Crystal & Symmetry & Case & Theory & Remark & Result & expt. \\
\hline
CoSbS (cobalt sulfoantimonide) & Pmn2$_1$, #31 & keeping the CoAsS lattice & LDA & - & density of electronic states g(E) within roughly 0.2 eV on either side of the Fermi level 0.133 states/eV per atom & - \\
Bi$_2$SrO$_6$ & P$\bar{3}$1m, #162 & 3 GPa & HSE06 & - & calculated band-gap energy 2.85 eV & Bi2SrO6 (P-31m) at ambient pressure: optical gap 2.0 eV (diffuse reflectance) \\
ScNi4Ag & F-43m, no. 216 & cell parameters taken from NdNi4Ag & PBEsol & - & calculated band-gap energy 0.00 eV & - \\
AlInN$_2$ & P3m1, #156 & -0.8% [1$\bar{1}$00] uniaxial strain & LDA & - & calculated band-gap energy 0.92 eV & Al0.5In0.5N (alloy, wurtzite, P63mc): optical gap 2.56 eV (film, sputtered on sapphire, degenerate n-type 10^20-10^21 cm-3, Burstein-Moss shifted) \\
SnHfS$_3$Te & P3m1, #156 & keeping the TiSnS$_3$Te lattice & rVV10 & - & lowest optical-branch frequency at the BZ center (negative for an imaginary mode) 13.56 cm-1 & - \\
TaZr$_2$N$_3$ & Immm, #71 & - & MACE-MPA-0 (machine-learned potential) & without LO-TO splitting & highest optical phonon frequency at Γ 460 cm-1 & - \\
Pb$_2$Ge$_3$ & C2/m, #12 & - & PET-OMAD-S (machine-learned potential) & - & volume per atom 29.5 Å³/atom & - \\
AlGaB$_2$N$_4$ & Amm2, #38 & (001) in-plane biaxial strain of -1.5% & HSE06 & - & calculated band-gap energy 4.27 eV & - \\
V4C3O & Cmmm & - & r2SCAN & - & density of electronic states g(E) within roughly 0.2 eV on either side of the Fermi level 0.457 states/eV per atom & - \\
Pt$_5$TiP & P4/mmm, #123 & - & r2SCAN+rVV10 & - & density of electronic states g(E) within roughly 0.2 eV on either side of the Fermi level 0.549 states/eV per atom & - \\
Mg$_4$SSe$_3$ & Pm$\bar{3}$m, #221 & -1% [001] uniaxial strain & HSE06 & - & calculated band-gap energy 2.79 eV & - \\
PdGa2 & I4/mcm & - & LDA & - & density of electronic states g(E) within roughly 0.4 eV on either side of the Fermi level 0.395 states/eV per atom & - \\